GGA-PBEsol predicts that a (001)-oriented surface of Ni3Si4 (C2/m, #12) (17.9 Å film) has a surface energy per unit area of 1.77 J/m^2.
rev-vdW-DF2 gives a (010)-oriented surface of AsGaInN (Cm, #8) (3.7 Å film) (remark: doubtful: it includes the strain energy of another functional's geometry) a surface energy per unit area of 0.34 J/m^2.
GGA-PBEsol predicts that a (10-10)-oriented surface of AlO3Si (P-31m, #162) (12.3 Å film) has a surface energy per unit area of 1.47 J/m^2.
HSE gives a (11-20)-oriented surface of MgPb2S5Sn2 (R3m, #160) (4.0 Å film) a surface energy per unit area of 0.07 J/m^2.
vdW-DF3-opt1 gives a (100)-oriented surface of CoNi2Si5V (Imm2, #44) (7.6 Å film) (remark: doubtful: it includes the strain energy of another functional's geometry) a surface energy per unit area of 1.84 J/m^2.
PET-OMat-S (machine-learned potential) gives a (110)-oriented surface of Al2PSb (I-42d, #122) (8.2 Å film) a surface energy per unit area of 0.67 J/m^2.
optPBE-vdW gives a (001)-oriented surface of NbZr2 (P4/nmm, #129) (11.3 Å film) (remark: doubtful: it includes the strain energy of another functional's geometry) a surface energy per unit area of 1.53 J/m^2.
HSE gives a (100)-oriented surface of MgN4WZn2 (I-42m, #121) (11.7 Å film) a surface energy per unit area of 2.26 J/m^2.
rev-vdW-DF2 gives a (11-20)-oriented surface of Al2As5B2Ga (R3m, #160) (3.8 Å film) (remark: doubtful: it includes the strain energy of another functional's geometry) a surface energy per unit area of 0.58 J/m^2.
GGA-PBEsol gives the (11-20) surface of In3Al2P4Sb (R3m) (8.3 Å film) a surface energy per unit area of 0.66 J/m^2.
r²SCAN+rVV10 gives a (010)-oriented surface of CrV11 (Cmmm, #65) (12.5 Å film) a surface energy per unit area of 2.97 J/m^2.
r²SCAN gives a (11-20)-oriented surface of AsLaPd (P63/mmc, #194) (8.7 Å film) a surface energy per unit area of 1.20 J/m^2.
GGA-PBEsol gives a (110)-oriented surface of Au4Mn3 (I4/mmm, #139) (11.7 Å film) (remark: not the ground state) a surface energy per unit area of 1.21 J/m^2.
HSE gives a (100)-oriented surface of Ga2NbTa2 (P4/mbm, #127) (6.8 Å film) (remark: doubtful: it includes the strain energy of another functional's geometry) a surface energy per unit area of 2.91 J/m^2.
DFT-LDA predicts that a (11-20)-oriented surface of Ag2CaSe2 (P-3m1, #164) (6.4 Å film) (remark: doubtful: it includes the strain energy of another functional's geometry) has a surface energy per unit area of 0.68 J/m^2.
HSE gives the (010) surface of Ni2Si (Pmmn) (7.5 Å film) (remark: doubtful: it includes the strain energy of another functional's geometry) a surface energy per unit area of 2.08 J/m^2.